Computed values

crystal; space group; functional; result
TlTa(AsO4)2; P-3m1; r²SCAN + spin-orbit coupling; "SOC-induced valence-band spin splitting 0.00 meV; spin-splitting coefficient α_VB 0.00 eV Å; spin splitting of the conduction band 0.00 meV; conduction band spin splitting parameter α_c 0.00 eV Å"
monoclinic Ra2SrUO6; P21/c, No. 14; r²SCAN + spin-orbit coupling; "SOC-induced valence-band spin splitting 0.00 meV; spin-splitting coefficient α_VB 0.00 eV Å; spin splitting of the conduction band 0.00 meV; conduction band spin splitting parameter α_c 0.00 eV Å"
triclinic C9H8Cl3NO2; P-1, No. 2; r²SCAN + spin-orbit coupling; "SOC-induced valence-band spin splitting 0.00 meV; spin-splitting coefficient α_VB 0.00 eV Å; spin splitting of the conduction band 0.00 meV; conduction band spin splitting parameter α_c 0.00 eV Å"
trigonal NaLiTa2S4; P-3m1, No. 164; r²SCAN + spin-orbit coupling; "SOC-induced valence-band spin splitting 0.00 meV; spin-splitting coefficient α_VB 0.00 eV Å; spin splitting of the conduction band 0.00 meV; conduction band spin splitting parameter α_c 0.00 eV Å"
K2Sb4S7; C2/c; r²SCAN + spin-orbit coupling; "SOC-induced valence-band spin splitting 0.00 meV; spin-splitting coefficient α_VB 0.00 eV Å; spin splitting of the conduction band 0.00 meV; conduction band spin splitting parameter α_c 0.00 eV Å"
rhombohedral Tl6PoO6; R-3, No. 148; r²SCAN + spin-orbit coupling; "SOC-induced valence-band spin splitting 0.00 meV; spin-splitting coefficient α_VB 0.00 eV Å; spin splitting of the conduction band 0.00 meV; conduction band spin splitting parameter α_c 0.00 eV Å"
La6TeO12; R-3; r²SCAN + spin-orbit coupling; "SOC-induced valence-band spin splitting 0.00 meV; spin-splitting coefficient α_VB 0.00 eV Å; spin splitting of the conduction band 0.00 meV; conduction band spin splitting parameter α_c 0.00 eV Å"
BaSe2; I41/amd; r²SCAN + spin-orbit coupling; "SOC-induced valence-band spin splitting 0.00 meV; spin-splitting coefficient α_VB 0.00 eV Å; spin splitting of the conduction band 0.00 meV; conduction band spin splitting parameter α_c 0.00 eV Å"
trigonal Sr2(BO3)Br; P-3m1, No. 164; r²SCAN + spin-orbit coupling; "SOC-induced valence-band spin splitting 0.00 meV; spin-splitting coefficient α_VB 0.00 eV Å; spin splitting of the conduction band 0.00 meV; conduction band spin splitting parameter α_c 0.00 eV Å"
KSb(SO4)2; P21/c; r²SCAN + spin-orbit coupling; "SOC-induced valence-band spin splitting 0.00 meV; spin-splitting coefficient α_VB 0.00 eV Å; spin splitting of the conduction band 0.00 meV; conduction band spin splitting parameter α_c 0.00 eV Å"
monoclinic Rb2NaIn3Br6; C2/m, No. 12; r²SCAN + spin-orbit coupling; "SOC-induced valence-band spin splitting 0.00 meV; spin-splitting coefficient α_VB 0.00 eV Å; spin splitting of the conduction band 0.00 meV; conduction band spin splitting parameter α_c 0.00 eV Å"
SrGe(AsO4)2; C2/m; r²SCAN + spin-orbit coupling; "SOC-induced valence-band spin splitting 0.00 meV; spin-splitting coefficient α_VB 0.00 eV Å; spin splitting of the conduction band 0.00 meV; conduction band spin splitting parameter α_c 0.00 eV Å"
rhombohedral Cs4RbK3H8; R-3m, No. 166; r²SCAN + spin-orbit coupling; "SOC-induced valence-band spin splitting 0.00 meV; spin-splitting coefficient α_VB 0.00 eV Å; spin splitting of the conduction band 0.00 meV; conduction band spin splitting parameter α_c 0.00 eV Å"
orthorhombic MgZnZrO4; Imma, No. 74; r²SCAN + spin-orbit coupling; "SOC-induced valence-band spin splitting 0.00 meV; spin-splitting coefficient α_VB 0.00 eV Å; spin splitting of the conduction band 0.00 meV; conduction band spin splitting parameter α_c 0.00 eV Å"
rhombohedral Y2GeCl2; R-3m, No. 166; r²SCAN + spin-orbit coupling; "SOC-induced valence-band spin splitting 0.00 meV; spin-splitting coefficient α_VB 0.00 eV Å; spin splitting of the conduction band 0.00 meV; conduction band spin splitting parameter α_c 0.00 eV Å"
orthorhombic BaAs2Te4; Fdd2, No. 43; r²SCAN + spin-orbit coupling; "SOC-induced valence-band spin splitting 200 meV; spin-splitting coefficient α_VB 0.99 eV Å; spin splitting of the conduction band 7 meV; conduction band spin splitting parameter α_c 0.25 eV Å"
monoclinic SrCaZn2As3; C2/m, No. 12; r²SCAN + spin-orbit coupling; "SOC-induced valence-band spin splitting 0.00 meV; spin-splitting coefficient α_VB 0.00 eV Å; spin splitting of the conduction band 0.00 meV; conduction band spin splitting parameter α_c 0.00 eV Å"
C20H14N2; P-1; r²SCAN + spin-orbit coupling; "SOC-induced valence-band spin splitting 0.00 meV; spin-splitting coefficient α_VB 0.00 eV Å; spin splitting of the conduction band 0.00 meV; conduction band spin splitting parameter α_c 0.00 eV Å"
rhombohedral Na3Y3TeS8; R-3m, No. 166; r²SCAN + spin-orbit coupling; "SOC-induced valence-band spin splitting 0.00 meV; spin-splitting coefficient α_VB 0.00 eV Å; spin splitting of the conduction band 0.00 meV; conduction band spin splitting parameter α_c 0.00 eV Å"
orthorhombic La2NCl2F; Ibam, No. 72; r²SCAN + spin-orbit coupling; "SOC-induced valence-band spin splitting 0.00 meV; spin-splitting coefficient α_VB 0.00 eV Å; spin splitting of the conduction band 0.00 meV; conduction band spin splitting parameter α_c 0.00 eV Å"
Cs2RbAlH6; Fm-3m; r²SCAN + spin-orbit coupling; "SOC-induced valence-band spin splitting 0.00 meV; spin-splitting coefficient α_VB 0.00 eV Å; spin splitting of the conduction band 0.00 meV; conduction band spin splitting parameter α_c 0.00 eV Å"
orthorhombic SbSI; Pnma, No. 62; r²SCAN + spin-orbit coupling; "SOC-induced valence-band spin splitting 0.00 meV; spin-splitting coefficient α_VB 0.00 eV Å; spin splitting of the conduction band 0.00 meV; conduction band spin splitting parameter α_c 0.00 eV Å"
Ba(IO3)2·H2O; C2/c; r²SCAN + spin-orbit coupling; "SOC-induced valence-band spin splitting 0.00 meV; spin-splitting coefficient α_VB 0.00 eV Å; spin splitting of the conduction band 0.00 meV; conduction band spin splitting parameter α_c 0.00 eV Å"
monoclinic C7H7ClCuN; P21/c, No. 14; r²SCAN + spin-orbit coupling; "SOC-induced valence-band spin splitting 0.00 meV; spin-splitting coefficient α_VB 0.00 eV Å; spin splitting of the conduction band 0.00 meV; conduction band spin splitting parameter α_c 0.00 eV Å"
trigonal Ba7Nb4MoO20; P3m1, No. 156; r²SCAN + spin-orbit coupling; "SOC-induced valence-band spin splitting 0.00 meV; spin splitting of the conduction band 2 meV; conduction band spin splitting parameter α_c 0.06 eV Å"
CuAlBr4; P-42c; r²SCAN + spin-orbit coupling; "SOC-induced valence-band spin splitting 0.00 meV; spin splitting of the conduction band 0.00 meV"
NiC8H12S4; P-1; r²SCAN + spin-orbit coupling; "SOC-induced valence-band spin splitting 0.00 meV; spin-splitting coefficient α_VB 0.00 eV Å; spin splitting of the conduction band 0.00 meV; conduction band spin splitting parameter α_c 0.00 eV Å"
BaWN3; P21/c; r²SCAN + spin-orbit coupling; "SOC-induced valence-band spin splitting 0.00 meV; spin-splitting coefficient α_VB 0.00 eV Å; spin splitting of the conduction band 0.00 meV; conduction band spin splitting parameter α_c 0.00 eV Å"
orthorhombic Bi6O7Cl3F; Pnma, No. 62; r²SCAN + spin-orbit coupling; "SOC-induced valence-band spin splitting 0.00 meV; spin-splitting coefficient α_VB 0.00 eV Å; spin splitting of the conduction band 0.00 meV; conduction band spin splitting parameter α_c 0.00 eV Å"
hexagonal W3MoS8; P-6m2, No. 187; r²SCAN + spin-orbit coupling; "SOC-induced valence-band spin splitting 0.00 meV; spin splitting of the conduction band 3 meV"
hexagonal WMoSe4; P-6m2, No. 187; r²SCAN + spin-orbit coupling; "SOC-induced valence-band spin splitting 0.00 meV; spin splitting of the conduction band 50 meV"
monoclinic Ca2Bi2O5; P21/c, No. 14; r²SCAN + spin-orbit coupling; "SOC-induced valence-band spin splitting 0.00 meV; spin-splitting coefficient α_VB 0.00 eV Å; spin splitting of the conduction band 0.00 meV; conduction band spin splitting parameter α_c 0.00 eV Å"